Simulation summary

unsupported 8-cation-layer Hf0.5Zr0.5O2 (011) slab cleaved from the monoclinic P21/c phase, hafnium planes alternating with zirconium planes, each surface having 2 oxygen atom(s) per 38 Å² cell replaced with 2 fluorine atoms apiece by r2SCAN+rVV10 (remark: not checked against measurements) -> effective coordination number in cation layer 1 from the surface, averaged over both faces 5.65, effective coordination number in cation layer 2 from the surface, averaged over both faces 6.7, effective coordination number in cation layer 3 from the surface, averaged over both faces 6.6, effective coordination number in cation layer 4 from the surface, averaged over both faces 6.7
unsupported 6-cation-layer HfO2 (110) slab cleaved from the tetragonal P42/nmc phase, hkl in the 3.6 × 3.6 × 5.2 Å cell setting, 1 HCl/26 Å² adsorbed on each face by r2SCAN+rVV10 (remark: not checked against measurements; the film left that phase as it relaxed, and what it became depends on the search) -> effective coordination number in cation layer 1 from the surface, averaged over both faces 5.4, effective coordination number in cation layer 2 from the surface, averaged over both faces 6.6, effective coordination number in cation layer 3 from the surface, averaged over both faces 6.7